ScAu7Zn5 (Imm2)
functional: r2SCAN
imaginary dielectric function ε_2 (interband only) at 0.5 eV: 145
imaginary dielectric function ε_2 (interband only) at 0.75 eV: 87
imaginary dielectric function ε_2 (interband only) at 1 eV: 53
imaginary dielectric function ε_2 (interband only) at 1.25 eV: 34
imaginary dielectric function ε_2 (interband only) at 1.5 eV: 27
imaginary dielectric function ε_2 (interband only) at 2 eV: 16

Y3Rh2Cu (P-3m1)
functional: r2SCAN
number of 4d electrons per yttrium atom in filled states: 2.1
occupied Y 4d band center relative to the Fermi level: -2.35 eV
number of 4d electrons per rhodium atom in filled states: 8.4
occupied Rh 4d band center relative to the Fermi level: -2.42 eV
number of 3d electrons per copper atom in filled states: 9.7
occupied Cu 3d band center relative to the Fermi level: -3.22 eV

Ca2Co6P5 (I4/mmm)
functional: r2SCAN
average QTAIM charge of Ca: 1.37 e
average QTAIM charge of Co: 0.10 e
average QTAIM charge of P: -0.67 e

Y2SnTe4 (C2/m)
functional: r2SCAN+rVV10
C44: 18.9 GPa
C55: 18.5 GPa
C66: 19.5 GPa
C15: -3.4 GPa
C25: -0.9 GPa
C35: 1.5 GPa